{"formula": "LaSc3O6", "sg": "R3", "case": "Lu substituting for La, 1 in 4", "xc": "TPSS", "calculated widest DOS gap near the Fermi level E_F [eV]": 4.403, "calculated energy gap between occupied and unoccupied states [eV]": 4.403}
{"formula": "BaNbNiAs₂", "sg": "I4̄m2", "case": "P substitutional on As (P(As)), 1 in 10", "xc": "BLYP", "density of states within about 0.4 eV of the Fermi energy [states/eV per atom]": 0.703}
{"formula": "LiMnCl₃", "sg": "R3̄", "xc": "SevenNet-0 (machine-learned potential)", "bulk modulus B [GPa]": 18}
{"formula": "AgInP₂Se₆", "sg": "P3̄1c", "case": "nanosheet, 2 layers", "xc": "r2SCAN+D3(BJ)", "energy of cleavage [J/m2]": 0.3}
{"formula": "LaAgCu₂F₈", "sg": "C2", "case": "Au substitutional on Cu (Au(Cu)) (site 2 of 2), 1 in 4", "xc": "PBEsol", "ΔV/V (per-atom volumes) [%]": 1.415}
{"formula": "Sc₂ZrCoCu₂Al₃", "sg": "Amm2", "xc": "PBEsol", "density of states within about 0.4 eV of the Fermi energy [states/eV per atom]": 0.864}
{"formula": "SrPt₄ZnSb", "sg": "P1̄", "xc": "rev-vdW-DF2", "density of states within about 0.4 eV of the Fermi energy [states/eV per atom]": 0.327}
{"formula": "Zr₅GaSn₃", "sg": "P6₃/mcm", "case": "Ta substitutional on Zr (Ta(Zr)) (8-fold site), 1 in 20", "xc": "SOGGA", "density of states within about 0.4 eV of the Fermi energy [states/eV per atom]": 0.611}
{"formula": "Al₅GaSe₆", "sg": "Cm", "xc": "PET-OMat-S+D3(BJ) (machine-learned potential)", "bulk modulus B [GPa]": 28}
{"formula": "Ru2RhCoAl4", "sg": "R3m", "case": "Ni substituting for Ru (8-fold site), 1 in 8", "xc": "PBEsol+DMFT", "long-time d-shell moment in the paramagnet (maximum over sites) [μB]": 0.269, "largest instantaneous d-electron local moment [μB]": 1.373}
{"formula": "RuCuAl2", "sg": "Fm-3m", "case": "Ge substituting for Al, 1 in 16", "xc": "LDA", "substitution energy [eV]": 1.2}
{"formula": "Sc2Ge2Te5", "sg": "Cm", "xc": "r2SCAN", "shortest interatomic distance d_min [angstrom]": 2.773}
{"formula": "Sb₂Te₃", "case": "Cl substitutional on Te (Cl(Te)) (3-fold site) in a sheet, 1 in 36", "xc": "HSE06", "remark": "doubtful", "WF [eV]": 4.5}
{"formula": "CaRuCoSi₂", "sg": "I4̄m2", "case": "(100) surface plane, 10.0 Å film", "xc": "PBEsol", "density of states within about 0.2 eV of the Fermi energy [states/eV per atom]": 0.664}
{"formula": "LiRuF₆", "sg": "P312", "xc": "r2SCAN", "lattice parameter along the a axis [angstrom]": 4.837, "length of lattice vector c [angstrom]": 4.577}
{"formula": "MgCdZn₃Te₅", "sg": "Imm2", "xc": "r2SCAN+SOC", "remark": "doubtful: it includes the strain energy of another functional's geometry", "ΔE_f [eV per atom]": -0.6}
{"formula": "Y₂SSe₂", "sg": "Immm", "case": "(010) surface plane, 11.2 Å film", "xc": "HSE06", "surface energy per unit area [J/m2]": 0.4}
{"formula": "Hf₂SnSe₆", "sg": "P3̄1m", "case": "nanosheet, 3 layers", "xc": "r2SCAN+rVV10+SOC", "energy of cleavage [J/m2]": 0.3}
{"formula": "RbCdCrCl₆", "sg": "P312", "case": "Mn substitutional on Cr (Mn(Cr)), 1 in 6", "xc": "HSE06", "substitution energy [eV]": 1.0}
{"formula": "Y2CS", "sg": "P63/mmc", "case": "(11-20) surface, 5.5 Å film", "xc": "HSE06", "electron affinity (EA) [eV]": 2.6}
{"formula": "BaPtAl2", "sg": "R3m", "case": "(11-20) surface, 10.9 Å film", "xc": "optB88-vdW", "WF [eV]": 3.2}
{"formula": "Co₃PdNi₂", "sg": "P4/mmm", "case": "(110) surface plane, 3.5 Å film", "xc": "r2SCAN", "average nearest-neighbor distance ⟨d_NN⟩ [angstrom]": 2.419, "extent of the slab's atomic coordinates along the surface normal [angstrom]": 1.996, "shortest interatomic distance d_min [angstrom]": 2.372}
{"formula": "GaAlNAs", "sg": "P222₁", "case": "neutral Al vacancy (V(Al)), 32-atom cell, from the pure elements", "xc": "HSE06", "remark": "doubtful: it includes the strain energy of another functional's geometry", "energy of formation [eV]": 2.8}
{"formula": "Pd14AuBi", "sg": "P4/mmm", "case": "neutral H interstitial, 32-atom cell, from the pure elements", "xc": "PBEsol", "energy of formation [eV]": -0.4}
{"formula": "Na2UO4", "sg": "Pbam", "case": "(100) surface, 14.2 Å film", "xc": "PBEsol", "surface energy per unit area [J/m2]": 0.5}
{"formula": "TiBiSe₂", "sg": "P6̄m2", "case": "neutral Ti on the Bi site (Ti(Bi)), 36-atom cell", "xc": "HSE06", "remark": "doubtful", "net spin magnetisation per cell [μB]": 10.88}
{"formula": "ZrVTe₄", "case": "neutral Te vacancy (Vac(Te)) (next to 1 V and 2 Zr) in a sheet, 36-atom cell", "xc": "r2SCAN+rVV10", "remark": "doubtful", "WF [eV]": 5.3}
{"formula": "1T-NbTe₂", "sg": "P3̄m1", "case": "nanosheet, 4 layers", "xc": "MVS", "density of states within about 0.2 eV of the Fermi energy [states/eV per atom]": 0.622}
{"formula": "LiYbPb", "sg": "P6̄m2", "case": "(112̄0) surface plane, 4.8 Å film", "xc": "PBEsol", "surface energy per unit area [J/m2]": 0.8}
{"formula": "KBiO₂", "sg": "C2/c", "case": "Pb substitutional on Bi (Pb(Bi)), 1 in 8", "xc": "r2SCAN+rVV10", "net spin magnetisation per cell [μB]": 1, "largest local spin magnetic moment μ_spin [μB]": 0.172}
{"formula": "Ta₄In", "sg": "I4/m", "case": "(001) surface plane, 5.2 Å film", "xc": "PBEsol", "WF [eV]": 3.8}
{"formula": "Y₂O₂BrI", "sg": "P4mm", "case": "nanosheet, 1 layer", "xc": "HSE06+D3", "remark": "doubtful", "IP [eV]": 6.8}